At the r²SCAN, by a search for non-collinear orders level, Tl4RhRu3O14 in R-3m shows a net magnetisation with non-collinear spins allowed of 0.00 μB per formula unit.
According to DFT-r2SCAN, Rb3SrIO6 in C2/m has a net magnetization of 0.00 μ_B/atom.
According to DFT-r2SCAN, HfTaB2C in R3m has a formation energy of -0.86 eV per atom.
According to DFT-r2SCAN, Ac3O4 in P-3m1 has a D_calc of 8.55 g/cc, a decomposition energy (negative if stable) of 21 meV per atom, a crystal binding energy relative to isolated atoms of 6.54 eV per atom and a DOS at E_F of 0.07 per eV per atom.
According to DFT-HSE06, PtGeO4 in Cmmm has a theoretical minimum vertical gap between the valence and conduction bands of 1.25 eV.
According to DFT-r2SCAN, BaCd4Al12Se9S12 in Fmm2 has a bulk modulus B_0 of 31 GPa.
At the r²SCANh level, Cu16B16OSe31 in P2 shows a net magnetization of 0.00 μ_B/atom.
At the r²SCAN+rVV10 level, K4Hg2PoSe in R-3m shows a shear modulus of 11 GPa and a Young's modulus of 28 GPa.
According to DFT-r2SCAN, Sr9Sn3O2 in P-3m1 has a D_calc of 4.57 g/cc, a decomposition energy (negative if stable) of 49 meV per atom and a crystal binding energy relative to isolated atoms of 3.58 eV per atom.
According to r²SCAN+U, Na2Ca6Mn8H3Si15BO45 in P1 has a D_calc of 3.41 g/cc and a decomposition energy (negative if stable) of 18 meV per atom.
At the DFT-r2SCAN level, Hf5Si4 in P41212 shows a shear modulus of 95 GPa and a Young's modulus of 237 GPa.
At the DFT-r2SCAN level, Ni2Ga3 in P-3m1 shows a volume per atom of 13.6 Å^3/atom.